YNi4In (F-43m, cubic)
functional: r2SCAN
theoretical density: 8.53 g/cm^3
energy above the convex hull of competing phases: -23 meV atom⁻¹
cohesion energy: 4.55 eV per atom
density of states at the Fermi level: 0.68 per eV per atom